DFT results

DFT (r2SCAN) gives K₂TeI₆ (potassium hexaiodotellurate) (space group Fm3̄m) a net moment of 0.00 μB/atom.